Simulation summary

At the RPBE ΔSCF on r2SCAN+rVV10 geometries level, a B atom (in B2H4; bonded to 2 H and B, and to 3 Ta of the surface; one of 2 alike) of reacted B2H6 (split into 2 × BH2 (on Ta) and 2 × H (on Ta)) on bare (110)-oriented tantalum surface (adsorbed at an areal density of 0.81/nm²) (remark: its lab check passed, but had no case like this; other products may be lower) shows a core-level B 1s binding energy (from the Fermi level, calibrated to one measured line) of 188.15 eV.

According to HSE06 ΔSCF on r2SCAN+rVV10 geometries, a B atom (in B2H6; bonded to 3 H, and to O of the surface) of reacted B2H6 (rearranged) on fluorinated monoclinic HfO2(001), with 7.6 bridging F per nm² (coverage 0.95 per nm²) (remark: its lab check passed, but had no case like this; one of several forms of this termination; the surface is metastable, as it has a lower form; other products may be lower) has a core-level B 1s binding energy (from the vacuum level of the adsorbate-free surface, calibrated to one measured line) of 195.24 eV.

According to r2SCAN ΔSCF on r2SCAN+rVV10 geometries, a B atom (bonded to 3 C, and to Si of the surface) of intact adsorbed BMe3 on bare C54-phase TiSi₂(001) (adsorbed at an areal density of 0.64/nm²) (remark: its lab check passed, but had no case like this; the thin slab distorts; the surface is metastable, as it has a lower form; a bond of the surface opens) has a core-level B 1s binding energy (from the Fermi level, calibrated to one measured line) of 188.45 eV.

According to r2SCAN ΔSCF on r2SCAN+rVV10 geometries, a B atom (bonded to 3 Cl, and to O of the surface) of intact adsorbed BCl3 on OH/H-terminated Si₀.₅Ge₀.₅(100) (OH on Si and H on Ge of each dimer, alternating sides along the row) (adsorbed at an areal density of 0.82/nm²) (remark: its lab check passed, but had no case like this; one random arrangement of the alloy) has a core-level B 1s binding energy (from the vacuum level of the adsorbate-free surface, calibrated to one measured line) of 197.86 eV.

At the PBEsol ΔSCF on r2SCAN+rVV10 geometries level, a B atom (bonded to 3 H, and to O of the surface) of intact adsorbed BH3 on silanol-terminated α-quartz SiO₂(0001) slab (geminal SiOH: 9.7 nm⁻²) (adsorbed at an areal density of 0.70/nm²) (remark: its lab check passed, but had no case like this) shows a core-level B 1s binding energy (from the vacuum level of the adsorbate-free surface, calibrated to one measured line) of 194.83 eV.